First-principles data

ordered LuIn0.5Ga0.5 (No. 123); DFT-LDA (remark: doubtful); density of states within about 0.2 eV of the Fermi level: 0.603 states/eV per atom; mean Fermi velocity: 4.200 10⁵ m/s
SrAlB2O6 (No. 148); GGA-PBEsol; density of states within about 0.2 eV of the Fermi level: 0.962 states/eV per atom
Hf3VN (No. 221), at the lattice parameters of Hf3TaN; GGA-PBEsol; density of states within about 0.2 eV of the Fermi level: 0.790 states/eV per atom; largest spin moment on one atom: 0.000 μB
UNi4In (F-43m), +1% uniaxial strain along [110]; GGA-PBEsol; density of states within about 0.2 eV of the Fermi level: 1.523 states/eV per atom; spin polarisation near the Fermi level: 28.71 %; largest spin moment on one atom: 0.283 μB; energy relative to the unstrained cell: 0.798 meV/atom; uniaxial stress, positive in tension: 1.691 GPa
ordered Hf0.2Zr0.8N (No. 139), under biaxial strain of +2.4% in the (001) plane, other dimensions fixed; LAK; density of states within about 0.2 eV of the Fermi level: 0.341 states/eV per atom
Cs2RuCl5Br (No. 107); AM05; density of states within about 0.2 eV of the Fermi level: 0.768 states/eV per atom; spin polarisation near the Fermi level: -99.98 %; largest spin moment on one atom: 1.411 μB
CaLaCo4As4 (P4/mmm); PBEsol+SOC; density of states within about 0.2 eV of the Fermi level: 0.595 states/eV per atom; largest spin moment on one atom: 0.724 μB; largest orbital moment on one atom, in size: 0.043 μB
MnRuCl6 (C2/m), on the lattice of MnRuBr6; rev-vdW-DF2; density of states within about 0.2 eV of the Fermi level: 0.663 states/eV per atom; spin polarisation near the Fermi level: -21.51 %; largest spin moment on one atom: 4.142 μB